Calculations on an O atom (bonded to H and C, and to Zn of the surface; accepting an H bond from O, donating an H bond to O) of intact adsorbed acetylacetone (enol) on hydroxyl-terminated wurtzite ZnO(0001) with bridging OH at a surface density of 5.6 nm⁻² (adsorbed at an areal density of 0.92/nm²) with r2SCAN ΔSCF on r2SCAN+rVV10 geometries (remark: the slab has an unscreened polarization field; at best metastable, as a reacted form is lower; a bond of the surface opens) yield a final-state term of ΔEB(O 1s) relative to the substrate peak of 1.10 eV.